Q: What does r²SCAN give for bulk InP (F-43m) in which 3.12% of the phosphorus sites are occupied by selenium (impurity density 6.1×10²⁰ cm⁻³) (neutral dopant in a periodic supercell, lattice parameters fixed at undoped r2SCAN+rVV10 values, -43m site symmetry) (remark: not checked against measurements)?
A: The mean nearest-neighbor distance of Se is 2.707 Å, the displacement of Se from the lattice site is 0.00 Å and the mean nearest-neighbor distance of the replaced atom in the undoped host is 2.549 Å.

Task: estimate the r²SCAN result for bulk InAs (F-43m) in which 3.7% of the arsenic sites are occupied by selenium (impurity density 6.6×10²⁰ cm⁻³) (neutral dopant in a periodic supercell, lattice parameters fixed at undoped r2SCAN+rVV10 values, -43m site symmetry) (remark: not checked against measurements).
Answer: mean nearest-neighbor distance of Se 2.736 Å, displacement of Se from the lattice site 0.00 Å and mean nearest-neighbor distance of the replaced atom in the undoped host 2.634 Å